Calculated properties

## CsMg₃CdAs₃ in No. 25
EV93 results
hole effective mass mh* harmonically averaged over directions: 0.486 m0

## RbNa₅As₂ in No. 71, -1% biaxial strain in the (010) plane
r²SCAN results
strain energy per atom: 0.886 meV/atom
direction-averaged in-plane stress σip (positive for tension): -0.405 GPa